DFT results

- CsSnH2Br [Cm, monoclinic]: hybrid DFT (HSE06) calculated Eg^dir 2.914 eV, mh* (harmonic average over directions) 0.792 m_0, VRH shear modulus G 3.57 GPa, Hill-averaged Young's modulus 9.42 GPa, Poisson's ratio (Hill) 0.318, polycrystalline longitudinal sound velocity 1.929 km s⁻¹
- CsLi2P [R-3m]: GW (G₀W₀@r²SCAN) calculated Eg^dir 1.827 eV